| formula | system | method | remark | Mo 3d5/2 core-level binding energy relative to E_F (calibrated against one experimental peak) [eV] | binding energy offset of the molybdenum 3d5/2 photoemission peak from the substrate's own peak [eV] | initial-state part of BE(Mo 3d5/2) − BE(substrate Mo 3d5/2) [eV] | final-state (screening) contribution to the Mo 3d5/2 binding energy shift from the substrate line [eV] |
|---|---|---|---|---|---|---|---|
| adsorbate-free Mo(110) | surface Mo atom (bonded to H and 10 Mo, and to Si of the adsorbate; level with the adsorbate-free surface's top heavy atom; one of 2 alike) beside intact adsorbed SiH2(NMe2)2, surface coverage 0.89 nm⁻² | r2SCAN ΔSCF on r2SCAN+rVV10 geometries | its lab check passed, but had no case like this | 227.62 | -0.28 | -0.23 | -0.05 |